{"formula": "CsCl-type RuTi", "case": "shear strain of +4.5% between the [110] and [001] directions", "xc": "DFT-r2SCAN", "DOS near E_F (about ±0.2 eV) [states/eV per atom]": 0.224, "mean Fermi velocity ⟨v_F⟩ [10⁵ m/s]": 7.438, "strain energy E_s [meV/atom]": 8.396, "shear component of the stress tensor [GPa]": 4.116}
{"formula": "Al3Au3ScZr2", "sg": "Amm2", "case": "+2% biaxial strain in (001), no Poisson relaxation", "xc": "rSCAN", "DOS near E_F (about ±0.2 eV) [states/eV per atom]": 0.408}
{"formula": "FeNaP", "sg": "P4/nmm", "case": "3 GPa", "xc": "rSCAN", "DOS near E_F (about ±0.2 eV) [states/eV per atom]": 0.376}
{"formula": "N3OZr4", "sg": "Cmmm", "xc": "DFT (LDA)", "DOS near E_F (about ±0.2 eV) [states/eV per atom]": 0.355}